DFT results

We ran PBE0-D3(BJ)/SMD//B3LYP-D4 on the aqueous cleavage of the Si-O bond of Si(OH)2F-OH by HF with HCl (3 further explicit waters, etchant at 1 mol/L, its parts already together, associative path) (remark: this method missed its lab check) and found that its Gibbs energy barrier at 25 °C (largest rise from the reactants or any minimum reached first) is 46.4 kJ/mol and its log10 of the Eyring rate per bond in s⁻¹ (25 °C, 1 mol/L of preassociated etchant) is 4.7.

When an ordered monolayer of the sulfonic acid C8H18O3S (R-SO3H → RSO3* + H*, R = octyl, H* on a surface anion) on bare GaN(10-10) (4.06 molecules per nm², 2 per cell) is calculated with optB88-vdW on rev-vdW-DF2 geometries (remark: this kind of calculation missed its lab check; such changes were mostly too negative), the change in work function on coating (the step in the vacuum level, with no band bending) is -0.46 eV.